BaHf(BO3)2 (R-3c) by DD-r2SCANH with spin-orbit coupling → DD-r²SCANH direct–fundamental gap difference Eg,dir − Eg 0.00 eV
Ge5 Y1 (Cmcm, #63) by DFT-r2SCAN → ΔEf -0.15 eV per atom